Simulation summary

orthorhombic Mo2TaHfC4 in Cmmm by r2SCAN+SOC → density of states within about 0.2 eV of the Fermi level 0.412 states/eV per atom